Simulation summary

r2SCAN gives an O vacancy with added 2 Cl near the interface of amorphous Al2O3 on amorphous InGaZnO4 (0.2 Å into the amorphous InGaZnO4 from interface 1) (remark: one site in one model; shallow levels aren't counted) a thermodynamically stable charge state with EF at the valence band maximum of amorphous InGaZnO4 of 2 e and a thermodynamically stable charge state for EF at the a-InGaZnO4 CBM of 0.00 e.

TASK gives an O vacancy near the interface of amorphous SiO2 on amorphous InGaZnO4 (model 2) (1.2 Å into the amorphous InGaZnO4 from interface 1, at a site bonded to 1 In + 2 Zn) (remark: one site in one model; shallow levels aren't counted; the defect moves or rebonds away from this site; a nearby site is lower; a lower structure may be missing) a thermodynamically stable charge state with EF at the valence band maximum of amorphous InGaZnO4 of 2 e and a thermodynamically stable charge state for EF at the a-InGaZnO4 CBM of 0.00 e.